Calculated properties

Within DFT-HSE06, a near-interface V_As in a pseudomorphic Al0.25Ga0.75As/GaAs(001) heterostructure (distance from interface 1 into GaAs = 9.2 Å, 4 bonds to Ga) (remark: one site in one model; a metastable level; the defect moves or rebonds away from this site; not converged with the cell's size; this method missed its lab check; includes rebonding) is found to have a trap energy ET − Ev in GaAs band-edge reference, vertical transition -1 → -2 of 1.60 eV, an E_rel (q: -1 → -2, after the vertical transition) of 0.42 eV, a trap energy ET − Ev in GaAs band-edge reference, vertical transition -2 → -1 of 0.39 eV, an E_rel (q: -2 → -1, after the vertical transition) of 0.79 eV and a ΔQ = (Σ mi ΔR_i²)^½ between charge states -1 and -2 of 18.9 amu^½ Å.
Within DFT-HSE06, a P vacancy near the interface of pseudomorphic In0.5Ga0.5P on GaAs(001) (3.5 Å into the In0.5Ga0.5P from interface 1, at a site bonded to 2 Ga + 2 In) (remark: one site in one model; this method missed its lab check) is found to have a trap energy ET − Ev in GaAs band-edge reference, vertical transition +1 → 0 of 1.27 eV, an E_rel (q: +1 → 0, after the vertical transition) of 0.45 eV, a trap energy ET − Ev in GaAs band-edge reference, vertical transition 0 → +1 of 0.46 eV, an E_rel (q: 0 → +1, after the vertical transition) of 0.37 eV and a ΔQ = (Σ mi ΔR_i²)^½ between charge states +1 and 0 of 4.8 amu^½ Å.